Calculated properties

Q: What does PBEsol give for a (100)-oriented marcasite-type RuN2 surface (10.2 Å thick film)?
A: The density of states N(E) averaged over approximately E_F ± 0.2 eV is 0.505 states/eV per atom.

Task: estimate the LDA result for a 2D sheet of CaC12 [P6/mmm] (2 layers thick).
Answer: density of states N(E) averaged over approximately E_F ± 0.2 eV 0.193 states/eV per atom

Task: estimate the r2SCAN result for a (11-20)-oriented RuCo3 surface [P-6m2] (6.4 Å thick film).
Answer: density of states N(E) averaged over approximately E_F ± 0.2 eV 0.891 states/eV per atom, electron spin polarization in an energy window around E_F -26.48 % and maximum spin magnetic moment on a single atom 2.033 Bohr magnetons

Q: What does SG4 give for Ti5Pd [Cmmm]?
A: The density of states N(E) averaged over approximately E_F ± 0.2 eV is 1.365 states/eV per atom.

Task: estimate the HSE06 result for a (111) film of YbIn3 (about 8 Å thick) (remark: doubtful).
Answer: density of states N(E) averaged over approximately E_F ± 0.2 eV 0.476 states/eV per atom

Task: estimate the rev-vdW-DF2 result for a 2D sheet of tolbachite (CuCl2) (3 layers thick).
Answer: density of states N(E) averaged over approximately E_F ± 0.2 eV 0.405 states/eV per atom, electron spin polarization in an energy window around E_F -15.16 % and maximum spin magnetic moment on a single atom 0.461 Bohr magnetons

Q: What does PBEsol give for a (110)-oriented Fe3PtPd2 surface [Pmmm] (4.3 Å thick film)?
A: The density of states N(E) averaged over approximately E_F ± 0.2 eV is 0.892 states/eV per atom and the maximum spin magnetic moment on a single atom is 3.026 Bohr magnetons.

Q: What does PBEsol give for a (110)-oriented Pd4AgO8 surface [C2/m] (5.2 Å thick film)?
A: The density of states N(E) averaged over approximately E_F ± 0.2 eV is 0.609 states/eV per atom.

Q: What does MS-PBEl give for a (001)-oriented ScPd surface [Cmcm] (8.9 Å thick film)?
A: The density of states N(E) averaged over approximately E_F ± 0.2 eV is 0.852 states/eV per atom.

Task: estimate the HSE06 result for a (010)-oriented ordered Ga0.5Al0.5As0.5Sb0.5 surface [Cm] (10.6 Å thick film) (remark: doubtful).
Answer: density of states N(E) averaged over approximately E_F ± 0.2 eV 0.262 states/eV per atom

Q: What does HSE06 give for a (11-20)-oriented CoMoP2 surface [P63/mmc] (8.2 Å thick film)?
A: The density of states N(E) averaged over approximately E_F ± 0.2 eV is 0.409 states/eV per atom.

Task: estimate the HSE06 result for HfZrAg [I4mm].
Answer: density of states N(E) averaged over approximately E_F ± 0.2 eV 0.343 states/eV per atom and average Fermi velocity 5.313 10⁵ m/s

Q: What does HSE06 give for a (101)-oriented Ti5MnRh4 surface [P4/mmm] (5.8 Å thick film)?
A: The density of states N(E) averaged over approximately E_F ± 0.2 eV is 0.540 states/eV per atom.

Task: estimate the HSE06 result for the (11-20) surface of Au2SnSb [R-3m] (6.1 Å film).
Answer: density of states N(E) averaged over approximately E_F ± 0.2 eV 0.433 states/eV per atom

Task: estimate the HISS result for the (311) surface of L12 PtNi3 [Pm-3m] (6.5 Å film).
Answer: density of states N(E) averaged over approximately E_F ± 0.2 eV 0.245 states/eV per atom, electron spin polarization in an energy window around E_F -4.82 % and maximum spin magnetic moment on a single atom 1.114 Bohr magnetons

Task: estimate the PBEsol result for a (110)-oriented Sc5CuZn4 surface [P4/mmm] (9.3 Å thick film).
Answer: density of states N(E) averaged over approximately E_F ± 0.2 eV 1.105 states/eV per atom

Task: estimate the r2SCAN result for a (001)-oriented NbV2Ga2 surface [C2/m] (9.7 Å thick film).
Answer: density of states N(E) averaged over approximately E_F ± 0.2 eV 0.658 states/eV per atom, electron spin polarization in an energy window around E_F 31.88 % and maximum spin magnetic moment on a single atom 2.393 Bohr magnetons

Task: estimate the mBEEF result for a (11-20)-oriented Sc2SbS surface [R3m] (9.3 Å thick film).
Answer: density of states N(E) averaged over approximately E_F ± 0.2 eV 0.326 states/eV per atom

Q: What does PBEsol give for a (001)-oriented VF3 surface [Pnma] (7.8 Å thick film)?
A: The density of states N(E) averaged over approximately E_F ± 0.2 eV is 0.444 states/eV per atom, the electron spin polarization in an energy window around E_F is 100 % and the maximum spin magnetic moment on a single atom is 1.893 Bohr magnetons.

Q: What does r2SCAN give for a (111)-oriented Ca6Mg2N surface [Fm-3m] (11.8 Å thick film)?
A: The density of states N(E) averaged over approximately E_F ± 0.2 eV is 0.867 states/eV per atom.

Q: What does PBEsol give for the (101) surface of Sc2Cu2Sn [P4/mbm] (7.8 Å film)?
A: The density of states N(E) averaged over approximately E_F ± 0.2 eV is 0.689 states/eV per atom.

Task: estimate the PBEsol result for a (100)-oriented Sc2MnRh3 surface [Cmmm] (4.4 Å thick film).
Answer: density of states N(E) averaged over approximately E_F ± 0.2 eV 0.628 states/eV per atom, electron spin polarization in an energy window around E_F 5.51 % and maximum spin magnetic moment on a single atom 3.865 Bohr magnetons

Task: estimate the HSE06 result for a (101)-oriented RhCu4Al5 surface [P4/m] (10.9 Å thick film).
Answer: density of states N(E) averaged over approximately E_F ± 0.2 eV 0.253 states/eV per atom

Q: What does r2SCAN+SOC give for the (110) surface of HfIrCuAl [F-43m] (4.4 Å film)?
A: The density of states N(E) averaged over approximately E_F ± 0.2 eV is 0.900 states/eV per atom.